Calculated properties

According to SevenNet-l3i5 (machine-learned potential), Co2LaGe2 in I4/mmm has a volume of 17.3 Å³/atom.

According to LDA, 1T-nickel ditelluride has a density of states within about 0.4 eV of the Fermi level of 0.524 states/eV per atom.

At the HSE12s level, InZnSc2 in P4/mmm shows a density of states within about 0.4 eV of the Fermi level of 0.511 states/eV per atom.

At the HSE03 level, CaPtAsN in P4/nmm shows a volume of 17.0 Å³/atom.